[HSE06] interstitial Al inside the layer in free-standing monolayer 2H-WS2 (remark: the same atoms are lower as another defect; such sites, shapes and spins missed their lab check): M_tot (spin only, q = 0) = 1 μ_B, Al–S bond length to the nearest neighbor (q = 0) = 2.19 angstrom, Al Bader charge, charge state 0 = 2.27 e, M_tot (spin only, q = -1) = 2 μ_B, Al–S bond length to the nearest neighbor (q = -1) = 2.20 angstrom, Al Bader charge, charge state -1 = 2.25 e
[HSE06] O interstitial near the amorphous Al2O3/amorphous SiO2 interface, 4.7 Å into the amorphous Al2O3 from interface 1, bonded to 2 Al + 1 O at charge +1, bonded to 3 Al at charge -2 (remark: one site in one model): net magnetic moment (spin only) in charge state -1 = 1 μ_B, nearest-neighbour distance of the O atom (O–Al), q = -1 = 1.917 angstrom, atomic charge of O in the intrinsic atomic orbital basis, charge state -1 = -0.54 e, Hirshfeld spin moment of the O atom carrying the most spin, charge state -1 = 0.64 μ_B